{"compound": "clean (0001) surface of ruthenium", "system": "reaction MoO2Br2 → MoOBr2* + O*, in-plane cell area 1.01 nm²", "method": "rev-vdW-DF2//r2SCAN+rVV10", "remark": "r2SCAN+rVV10 missed its lab check on barriers; a higher saddle may lie on the way; a lower path may exist; a structure isn't fully relaxed", "transition-state energy relative to the separated reactants [eV]": -2.23}
{"compound": "non-crystalline SiO2 with 4.1 surface OH groups per square nanometer", "system": "reaction O-H* + MoO2Br2 → O-MoO2Br* + HBr at a full inhibitor layer of acetic acid (bound by AcOH + OH* → C2H3O2* + H2O; 3.4 per nm²), less one molecule per cell,, in-plane cell area 1.45 nm²", "method": "r2SCAN+rVV10", "remark": "one patch of a glass that a learned potential made; the slab has a lower form", "Bader charge on the reacting O atom in the transition state [e]": -1.43, "Bader charge on the reacting H atom in the transition state [e]": 0.42, "Bader charge on the reacting Mo atom in the transition state [e]": 2.55, "Bader charge on the reacting Br atom in the transition state [e]": -0.42}